Simulation summary

Within r2SCAN, NbAl3 in I4/mmm (D022 structure, in tension along [100], other stresses relaxed) (remark: past the first instability in r2SCAN) is found to have a frequency of the softest non-translational phonon mode in a small supercell under 15% tensile strain (negative values denote imaginary modes) of -1.29 THz.

Within PBEsol, an extra Cl atom at an interstitial site in a stack of monoclinic HfO2(001) between Ti3AlC(001) electrodes (1.9 Å from the electrode's outer plane at interface 1, 7.5×10¹³ per cm²) (remark: one site in one model) is found to have a ΔN_Bader of the electrode due to the defect (positive for electrons gained) of -0.61 and a charge state of the Cl atom by Bader charge partitioning of -0.90 e.

Within DD-PBE0 on HSE06 geometries, Pt incorporated on the Ga sublattice in zinc blende GaP (charge +1, spin 1, about Cs symmetry, nucleus: P with 1 Pt at 2.32 Å and 3 Ga at 2.37 to 2.41 Å, 2.32 Å from the atom with the most spin, mean of 2 alike) (remark: the ground state is unsure) is found to have a site spin magnetisation (Voronoi-cell integration) of 0.203 electrons.

A Cl atom (bonded to Ta; Cl-Ta 2.30 Å; one of 4 alike) of intact adsorbed TaCl5 on β-Si3N4(0001) with 6.0 F and 6.0 NH per nm² (coverage 0.67 per nm²) was studied in r2SCAN ΔSCF on r2SCAN+rVV10 geometries (remark: not checked against measurements), where its E_B(Cl 2p3/2) minus mean E_B of the 5 Cl bonded to Ta in gaseous TaCl5 equals -1.39 eV, its initial-state contribution to the Cl 2p3/2 core-level shift relative to Cl bonded to Ta in gaseous TaCl5, a mean over 5 such atoms equals -0.50 eV and its CLS_FS of Cl 2p3/2 with respect to Cl bonded to Ta in gaseous TaCl5, a mean over 5 such atoms equals -0.89 eV.

Within ωB97X-D3(BJ), gaseous Hf(CH3O)2(NH2)2 is found to have a magnitude of the dipole moment of 0.39 D.

Within LAK on r2SCAN geometries, an O atom (bonded to 1 Ga and 3 Zn; 2.74 Å from the defect) at an O vacancy (charge 0; the missing O was bonded to 1 In, 1 Ga and 1 Zn; nearest metals Ga at 1.7 Å, Zn at 1.8 Å, Zn at 2.6 Å, In at 2.9 Å and Ga at 3.7 Å) in amorphous In-Ga-Zn oxide (In:Ga:Zn = 2:1:2) (remark: such values missed their lab check; a learned potential made the glass) is found to have a ¹⁷O quadrupole coupling C_Q (eQV_zz/h) of -3.78 MHz.

Within LC-ωPBE-D3(BJ)/SMD//B3LYP-D4 with no outer waters, the aqueous conversion of [PbBr(H2O)4]⁺ (roughly square pyramidal, singlet) to [PbBr(H2O)3]⁺ (seesaw, singlet) (balanced by liquid water) (remark: not checked against measurements) is found to have a standard Gibbs energy change at 25 °C of -10.1 kJ mol⁻¹.

Within TASK, O replacing N near the interface between an Al2O3 overlayer and Al0.25Ga0.75N(0001) (3.6 Å into the Al0.25Ga0.75N from interface 1, the Ga face, (0001), of Al0.25Ga0.75N against Al2O3) (remark: one site in one model; one charge is only metastable; the same calculation in HSE06 missed its lab check) is found to have a (+1/0) charge transition level above the VBM of Al0.25Ga0.75N of 3.91 eV.